Task: estimate the HSE06 ΔSCF on r2SCAN+rVV10 geometries result for a surface O atom (bonded to H and 2 Al, and to In of the adsorbate; donating 2 H bonds to O; level with the adsorbate-free surface's top heavy atom; one of 2 alike) beside intact adsorbed InCl3 on hydroxylated α-Al2O3(0001) slab carrying 15.3 bridging OH groups per square nanometer of surface (coverage 0.73 per nm²) (remark: its lab check passed, but had no case like this).
Answer: core-level O 1s binding energy (from the vacuum level of the adsorbate-free surface, calibrated to one measured line) 535.90 eV and core-level O 1s binding-energy shift (relative to the substrate's own line) 1.74 eV

Q: What does r2SCAN ΔSCF on r2SCAN+rVV10 geometries give for an O atom (in ClH2OSi; bonded to H and Si; accepting an H bond from O, donating an H bond to O) of the adsorbed product of the step O-SiHCl2* + H2O → O-SiHCl(OH)* + HCl (earlier: SiHCl3 binds at O-H and loses Cl as HCl) on α-cristobalite SiO2(101) slab with single (Q3) silanols at a coverage of 4.9 nm⁻² (coverage 0.61 per nm²) (remark: its lab check passed, but had no case like this; the product may have lower forms)?
A: The core-level O 1s binding energy (from the vacuum level of the adsorbate-free surface, calibrated to one measured line) is 538.46 eV, the core-level O 1s binding-energy shift (relative to the substrate's own line) is 0.49 eV, the initial-state part of the O 1s shift (relative to the substrate's own line) is 0.12 eV and the final-state (screening) part of the O 1s shift (relative to the substrate's own line) is 0.37 eV.

Task: estimate the PBEsol ΔSCF on r2SCAN+rVV10 geometries result for an O atom (in C12H15HfO; bonded to H and Hf, and to Hf of the surface; donating an H bond to O) of the adsorbed product of the step O-Hf(MeCp)2(OMe)* + H2O → O-Hf(MeCp)2(OH)* + MeOH (earlier: Hf(MeCp)2Me(OMe) binds at O-H and loses Me as CH4) on hydroxylated (-111) face of monoclinic-phase HfO2 bearing 2.3 terminal and 2.3 bridging OH groups per square nanometer (coverage 0.76 per nm²) (remark: its lab check passed, but had no case like this; the product may have lower forms).
Answer: core-level O 1s binding energy (from the vacuum level of the adsorbate-free surface, calibrated to one measured line) 536.94 eV and core-level O 1s binding-energy shift (relative to the substrate's own line) 1.60 eV